crystal  symmetry  case  theory  remark  W_sep(with Hf) − W_sep(pure) per Hf atom for rigid cleavage [eV]  ideal cleavage strength (rigid separation, estimated at the opening where the r2SCAN stress peaks) [GPa]  relative change in peak traction compared with the pure crystal, estimated at the r2SCAN peak opening [%]
Ru (ruthenium)  P6_3/mmc  decohesion at a (0001) layer of hafnium atoms substituting for ruthenium, 3.95 Hf per nm² or 1 per 4 primitive cells of the plane, neutral cell, cut between atomic planes 2.13 Å apart  RPBE on rescaled r2SCAN geometries  not checked against measurements  -0.47  31.9  -8.5